Simulation summary

crystal; space group; case; method; remark; result
Al₃Ir; #194; (0001) surface plane, Na3As-type structure, 15.5 Å slab, relaxed in the 1×1 cell, cut between atomic planes 1.24 Å apart, with Al outermost on both sides, for the Al atom 1.06 Å below the outermost atom; r2SCAN meta-GGA; "r2SCAN probably overstates the clean faces' magnetism; may depend on the slab's thickness"; "outward displacement from the bulk site 0.18 Å; lateral displacement from the bulk site 0.00 Å; Bader charge 1.92 e; shortest Al-Ir distance 2.474 Å; atomic magnetic moment 0.00 μB"
nickel; #225; close-packed A-step edge (square microfacet) on the (111) face, unreconstructed, one layer high, from the vicinal (112) surface with terraces 5.7 Å wide, for the Ni atom with 10 neighbours within 2.94 Å; DFT (PBEsol); -; "outward displacement from the bulk site (normal to the vicinal surface) 0.05 Å; mean change in its bond lengths from the bulk 0.0 %; centre of its occupied d states (relative to the Fermi level) -1.88 eV; atomic magnetic moment 0.67 μB"
aluminum; #225; kink in the close-packed type-B ledge, whose riser is a triangular microfacet, on the (111) surface, unreconstructed, from the vicinal (9 11 5) surface with kinks 7.1 Å apart and terraces 8.2 Å wide, for the Al atom with 7 neighbours within 3.41 Å; DFT (PBEsol); -; "outward displacement from the bulk site (normal to the vicinal surface) -0.10 Å; mean change in its bond lengths from the bulk -1.9 %"
zirconium trialuminide; #139; (110) surface plane, D023 structure, 17.0 Å slab, relaxed in the 1×1 cell, a cut that shares one atomic plane's atoms between the two sides, with Al outermost on both sides, for the outermost Al atom; r2SCAN meta-GGA; r2SCAN probably overstates the clean faces' magnetism; "outward displacement from the bulk site -0.23 Å; lateral displacement from the bulk site 0.00 Å; Bader charge -0.25 e; shortest Al-Al distance 2.688 Å"
silicon carbide; #186; (101̄0) surface plane, 6H polytype, 16.0 Å slab, relaxed in the 1×1 cell, a cut that shares one atomic plane's atoms between the two sides, with Si and C outermost on both sides, for the C atom 0.72 Å below the outermost atom; r2SCAN meta-GGA; may depend on the slab's thickness; "outward displacement from the bulk site 0.07 Å; lateral displacement from the bulk site 0.09 Å; Bader charge -2.73 e; shortest C-Si distance 1.846 Å; atomic magnetic moment 0.02 μB"
zirconium diboride; #191; (112̄0) surface plane, AlB2-type structure, 15.8 Å slab, relaxed in the 1×1 cell, cut between atomic planes 1.58 Å apart, with Zr and B outermost on both sides, for the outermost Zr atom; r2SCAN meta-GGA; -; "outward displacement from the bulk site 0.07 Å; lateral displacement from the bulk site 0.00 Å; Bader charge 1.62 e; shortest Zr-B distance 2.57 Å"
tin monoxide; #129; (001) surface plane, litharge structure, 19.1 Å slab, relaxed in the 1×1 cell, cut between atomic planes 2.48 Å apart, with Sn outermost on both sides, for the Sn atom 2.31 Å below the outermost atom; r2SCAN+rVV10; -; "outward displacement from the bulk site 0.00 Å; lateral displacement from the bulk site 0.00 Å; Bader charge 1.32 e; shortest Sn-O distance 2.222 Å"
strontium fluoride; #225; (110) surface plane, fluorite-type structure, 16.4 Å slab, relaxed in the 1×1 cell, cut between atomic planes 2.05 Å apart, with Sr and F outermost on both sides, for the outermost F atom; r2SCAN meta-GGA; -; "outward displacement from the bulk site -0.01 Å; lateral displacement from the bulk site 0.08 Å; Bader charge -0.86 e; shortest F-Sr distance 2.463 Å"
SrTiO3; Pm-3m; (100) surface, cubic perovskite structure, 15.6 Å slab, relaxed in the 1×1 cell, cut between atomic planes 1.95 Å apart, with Sr and O outermost on one side and Ti and O on the other, on the side cut with Ti and O outermost, for the O atom 1.93 Å below the outermost atom; r2SCAN meta-GGA; "in r2SCAN the structure is unstable, or nearly so, even before it's strained; may depend on the slab's thickness"; "outward displacement from the bulk site 0.00 Å; lateral displacement from the bulk site 0.03 Å; Bader charge -1.28 e; shortest O-Ti distance 1.845 Å"
CuZn; #221; (110) surface plane, 16.5 Å slab, relaxed in the 1×1 cell, cut between atomic planes 2.06 Å apart, with Cu and Zn outermost on both sides, for the outermost Zn atom; r2SCAN meta-GGA; -; "outward displacement from the bulk site 0.12 Å; lateral displacement from the bulk site 0.00 Å; Bader charge 0.16 e; shortest Zn-Cu distance 2.535 Å"
lead; #225; (100) surface plane, 17.5 Å slab, relaxed in the 1×1 cell, cut between atomic planes 2.50 Å apart, for the outermost Pb atom; r2SCAN meta-GGA; -; "outward displacement from the bulk site -0.09 Å; lateral displacement from the bulk site 0.00 Å; Bader charge 0.01 e; shortest Pb-Pb distance 3.398 Å"
ruthenium aluminide; #221; kink in the [11̄1]-oriented step on the (110) surface, unreconstructed, from the vicinal (6 5 -2) surface with kinks 8.6 Å apart and terraces 8.0 Å wide, the sort of kink that has 0.5 fewer Al atoms than the crystal and its terraces would have, for the Ru atom with 13 neighbours within 3.09 Å; DFT (PBEsol); -; "outward displacement from the bulk site (normal to the vicinal surface) 0.35 Å; mean change in its bond lengths from the bulk 1.9 %; centre of its occupied d states (relative to the Fermi level) -2.50 eV"
NiSi2; -; open step along [11-2] on the (111) surface, fluorite structure, unreconstructed, terrace ending in a whole Si-Ni-Si layer, one layer high, from the vicinal (375) surface with terraces 9.5 Å wide, second lowest-energy edge termination in PBEsol at midway chemical potentials, whose least coordinated atom is Si with 5 neighbours, stoichiometric, for the Ni atom with 6 neighbours within 2.80 Å; DFT (PBEsol); -; "outward displacement from the bulk site (normal to the vicinal surface) -0.13 Å; mean change in its bond lengths from the bulk -1.8 %; centre of its occupied d states (relative to the Fermi level) -2.89 eV"